Computed values

| Compound | Space group | Case | Functional | Remark | Result |
|---|---|---|---|---|---|
| hexagonal Zr2NiP2 | P6_3/mmc, hexagonal | n-type carriers | HSE06 with spin–orbit coupling | - | S at carrier concentration 1e+18 cm⁻³ and T = 300 K -7 μV K⁻¹; S at carrier concentration 1e+19 cm⁻³ and T = 300 K -7 μV K⁻¹; S at carrier concentration 1e+20 cm⁻³ and T = 300 K -8 μV K⁻¹; S at carrier concentration 1e+21 cm⁻³ and T = 300 K -18 μV K⁻¹ |
| trigonal SrGeTeO6 | P312, trigonal | n-type carriers | HSE06 with spin–orbit coupling | - | S at carrier concentration 1e+18 cm⁻³ and T = 300 K -396 μV K⁻¹; S at carrier concentration 1e+19 cm⁻³ and T = 300 K -206 μV K⁻¹; S at carrier concentration 1e+20 cm⁻³ and T = 300 K -66 μV K⁻¹ |
| orthorhombic NaCa4(BO3)3 | Ama2, orthorhombic | n-type carriers | r²SCAN with spin–orbit coupling | - | S at carrier concentration 1e+18 cm⁻³ and T = 300 K -422 μV K⁻¹; S at carrier concentration 1e+19 cm⁻³ and T = 300 K -230 μV K⁻¹; S at carrier concentration 1e+20 cm⁻³ and T = 300 K -78 μV K⁻¹ |
| monoclinic Lu2MoO6 | C2/c, monoclinic | n-type carriers | HSE06 with spin–orbit coupling | The electrons are so heavy that they may hop rather than move in bands, which the calculation assumes | S at carrier concentration 1e+18 cm⁻³ and T = 300 K -689 μV K⁻¹; S at carrier concentration 1e+19 cm⁻³ and T = 300 K -490 μV K⁻¹; S at carrier concentration 1e+20 cm⁻³ and T = 300 K -291 μV K⁻¹; S at carrier concentration 1e+21 cm⁻³ and T = 300 K -88 μV K⁻¹ |
| TbH2Br | R-3m | electrons | HSE06 | - | S at carrier concentration 1e+18 cm⁻³ and T = 300 K -620 μV K⁻¹; S at carrier concentration 1e+19 cm⁻³ and T = 300 K -423 μV K⁻¹; S at carrier concentration 1e+20 cm⁻³ and T = 300 K -237 μV K⁻¹; S at carrier concentration 1e+21 cm⁻³ and T = 300 K -102 μV K⁻¹ |
| monoclinic Ba2Sr(BO3)2 | C2/m, monoclinic | p-type conduction | HSE06 with spin–orbit coupling | - | S at carrier concentration 1e+18 cm⁻³ and T = 300 K 676 μV K⁻¹; S at carrier concentration 1e+19 cm⁻³ and T = 300 K 478 μV K⁻¹; S at carrier concentration 1e+20 cm⁻³ and T = 300 K 282 μV K⁻¹; S at carrier concentration 1e+21 cm⁻³ and T = 300 K 117 μV K⁻¹ |
| stannite Cu2CdGeS4 | - | p-type conduction | r²SCAN with spin–orbit coupling | The undoped crystal's own electrons and holes change the coefficient by 10 μV/K or more up to 10¹⁹ per cm³ at 900 K, and the second set's often at heavier doping and lower temperature too. Those values hang on the gap, and on giving electrons and holes the same relaxation time. r2SCAN usually makes a gap too narrow. HSE06 gives these bands a gap of 1.60 eV | S at carrier concentration 1e+18 cm⁻³ and T = 300 K 600 μV K⁻¹; S at carrier concentration 1e+19 cm⁻³ and T = 300 K 404 μV K⁻¹; S at carrier concentration 1e+20 cm⁻³ and T = 300 K 224 μV K⁻¹; S at carrier concentration 1e+21 cm⁻³ and T = 300 K 78 μV K⁻¹ |
| tetragonal AgAlSiO4 | I-4, tetragonal | n-type carriers | r²SCAN with spin–orbit coupling | - | S at carrier concentration 1e+18 cm⁻³ and T = 300 K -395 μV K⁻¹; S at carrier concentration 1e+19 cm⁻³ and T = 300 K -205 μV K⁻¹; S at carrier concentration 1e+20 cm⁻³ and T = 300 K -64 μV K⁻¹ |
| MgHg2Te3 | Cc | holes | HSE06 with spin–orbit coupling | - | S at carrier concentration 1e+18 cm⁻³ and T = 300 K 464 μV K⁻¹; S at carrier concentration 1e+19 cm⁻³ and T = 300 K 270 μV K⁻¹; S at carrier concentration 1e+20 cm⁻³ and T = 300 K 106 μV K⁻¹; S at carrier concentration 1e+21 cm⁻³ and T = 300 K 33 μV K⁻¹ |
| alpha-Ge3N4 | - | n-type carriers | r²SCAN with spin–orbit coupling | - | S at carrier concentration 1e+18 cm⁻³ and T = 300 K -322 μV K⁻¹; S at carrier concentration 1e+19 cm⁻³ and T = 300 K -142 μV K⁻¹; S at carrier concentration 1e+20 cm⁻³ and T = 300 K -38 μV K⁻¹ |
| trigonal GaSnSbO6 | P-31c, trigonal | n-type carriers | r²SCAN with spin–orbit coupling | - | S at carrier concentration 1e+18 cm⁻³ and T = 300 K -299 μV K⁻¹; S at carrier concentration 1e+19 cm⁻³ and T = 300 K -125 μV K⁻¹; S at carrier concentration 1e+20 cm⁻³ and T = 300 K -32 μV K⁻¹ |
| orthorhombic C4H14F5N2Sc | Ibam, orthorhombic | p-type conduction | r²SCAN with spin–orbit coupling | The holes are so heavy that they may hop rather than move in bands, which the calculation assumes | S at carrier concentration 1e+18 cm⁻³ and T = 300 K 752 μV K⁻¹; S at carrier concentration 1e+19 cm⁻³ and T = 300 K 554 μV K⁻¹; S at carrier concentration 1e+20 cm⁻³ and T = 300 K 356 μV K⁻¹; S at carrier concentration 1e+21 cm⁻³ and T = 300 K 167 μV K⁻¹ |
| tetragonal ordered CuGa0.5Al0.5S2 | I-42m, tetragonal | p-type conduction | HSE06 with spin–orbit coupling | - | S at carrier concentration 1e+18 cm⁻³ and T = 300 K 554 μV K⁻¹; S at carrier concentration 1e+19 cm⁻³ and T = 300 K 358 μV K⁻¹; S at carrier concentration 1e+20 cm⁻³ and T = 300 K 174 μV K⁻¹; S at carrier concentration 1e+21 cm⁻³ and T = 300 K 63 μV K⁻¹ |
| 3R-MoS2 | R3m, rhombohedral | n-type carriers | HSE06 with spin–orbit coupling | - | S at carrier concentration 1e+18 cm⁻³ and T = 300 K -601 μV K⁻¹; S at carrier concentration 1e+19 cm⁻³ and T = 300 K -403 μV K⁻¹; S at carrier concentration 1e+20 cm⁻³ and T = 300 K -212 μV K⁻¹; S at carrier concentration 1e+21 cm⁻³ and T = 300 K -70 μV K⁻¹ |
| UN2 | Fm-3m | electrons | r²SCAN with spin–orbit coupling | The undoped crystal's own electrons and holes change the coefficient by 10 μV/K or more up to 10¹⁹ per cm³ at 600 K and up to 10²⁰ at 900 K, and the second set's often at heavier doping and lower temperature too. Those values, of which some even have their sign reversed, hang on the gap, and on giving electrons and holes the same relaxation time. r2SCAN usually makes a gap too narrow. HSE06 gives these bands a gap of 1.35 eV | S at carrier concentration 1e+18 cm⁻³ and T = 300 K -692 μV K⁻¹; S at carrier concentration 1e+19 cm⁻³ and T = 300 K -494 μV K⁻¹; S at carrier concentration 1e+20 cm⁻³ and T = 300 K -298 μV K⁻¹; S at carrier concentration 1e+21 cm⁻³ and T = 300 K -130 μV K⁻¹ |
| monoclinic C6H18O8P2Zn | C2/c, monoclinic | n-type carriers | HSE06 with spin–orbit coupling | - | S at carrier concentration 1e+18 cm⁻³ and T = 300 K -547 μV K⁻¹; S at carrier concentration 1e+19 cm⁻³ and T = 300 K -350 μV K⁻¹; S at carrier concentration 1e+20 cm⁻³ and T = 300 K -162 μV K⁻¹; S at carrier concentration 1e+21 cm⁻³ and T = 300 K -27 μV K⁻¹ |
| tetragonal ordered AlSb0.5As0.5 | P-4m2, tetragonal | p-type conduction | HSE06 with spin–orbit coupling | - | S at carrier concentration 1e+18 cm⁻³ and T = 300 K 367 μV K⁻¹; S at carrier concentration 1e+19 cm⁻³ and T = 300 K 199 μV K⁻¹; S at carrier concentration 1e+20 cm⁻³ and T = 300 K 101 μV K⁻¹; S at carrier concentration 1e+21 cm⁻³ and T = 300 K 35 μV K⁻¹ |
| Sr2MgSbAs | Cmc21 | holes | r²SCAN with spin–orbit coupling | - | S at carrier concentration 1e+18 cm⁻³ and T = 300 K 462 μV K⁻¹; S at carrier concentration 1e+19 cm⁻³ and T = 300 K 270 μV K⁻¹; S at carrier concentration 1e+20 cm⁻³ and T = 300 K 118 μV K⁻¹; S at carrier concentration 1e+21 cm⁻³ and T = 300 K 32 μV K⁻¹ |
| tetragonal MgAl2Se4 | I-4, tetragonal | n-type carriers | HSE06 with spin–orbit coupling | - | S at carrier concentration 1e+18 cm⁻³ and T = 300 K -381 μV K⁻¹; S at carrier concentration 1e+19 cm⁻³ and T = 300 K -196 μV K⁻¹; S at carrier concentration 1e+20 cm⁻³ and T = 300 K -80 μV K⁻¹; S at carrier concentration 1e+21 cm⁻³ and T = 300 K -31 μV K⁻¹ |
| tetragonal ordered Ba0.875Sr0.125TiO3 | I4mm, tetragonal | n-type carriers | HSE06 with spin–orbit coupling | - | S at carrier concentration 1e+18 cm⁻³ and T = 300 K -518 μV K⁻¹; S at carrier concentration 1e+19 cm⁻³ and T = 300 K -322 μV K⁻¹; S at carrier concentration 1e+20 cm⁻³ and T = 300 K -146 μV K⁻¹; S at carrier concentration 1e+21 cm⁻³ and T = 300 K -34 μV K⁻¹ |
| tetragonal ordered Hg0.5Zn0.5S | I-42d, tetragonal | n-type carriers | HSE06 with spin–orbit coupling | - | S at carrier concentration 1e+18 cm⁻³ and T = 300 K -250 μV K⁻¹; S at carrier concentration 1e+19 cm⁻³ and T = 300 K -92 μV K⁻¹; S at carrier concentration 1e+20 cm⁻³ and T = 300 K -25 μV K⁻¹ |
| cubic HoNiSb | F-43m, cubic | p-type conduction | HSE06 | - | S at carrier concentration 1e+18 cm⁻³ and T = 300 K 443 μV K⁻¹; S at carrier concentration 1e+19 cm⁻³ and T = 300 K 250 μV K⁻¹; S at carrier concentration 1e+20 cm⁻³ and T = 300 K 90 μV K⁻¹; S at carrier concentration 1e+21 cm⁻³ and T = 300 K 23 μV K⁻¹ |
| D022 NbAl3 | I4/mmm, tetragonal | n-type carriers | HSE06 with spin–orbit coupling | - | S at carrier concentration 1e+18 cm⁻³ and T = 300 K -6 μV K⁻¹; S at carrier concentration 1e+19 cm⁻³ and T = 300 K -6 μV K⁻¹; S at carrier concentration 1e+20 cm⁻³ and T = 300 K -6 μV K⁻¹; S at carrier concentration 1e+21 cm⁻³ and T = 300 K -14 μV K⁻¹ |
| trigonal CaInAlF6 | P312, trigonal | p-type conduction | HSE06 with spin–orbit coupling | - | S at carrier concentration 1e+18 cm⁻³ and T = 300 K 644 μV K⁻¹; S at carrier concentration 1e+19 cm⁻³ and T = 300 K 446 μV K⁻¹; S at carrier concentration 1e+20 cm⁻³ and T = 300 K 255 μV K⁻¹; S at carrier concentration 1e+21 cm⁻³ and T = 300 K 107 μV K⁻¹ |